DFT results

regular Si-Si bond with added 2 H near the interface of SiO2 on relaxed Si0.25Ge0.75(001), 0.7 angstroms inside the Si₀.₂₅Ge₀.₇₅ from interface 2 by TASK (remark: one site in one model; one charge is only metastable; the passivant doesn't stay bonded at the defect; the same calculation in HSE06 missed its lab check) => +2/0 CTL relative to the Si₀.₂₅Ge₀.₇₅ VBM -2.03 eV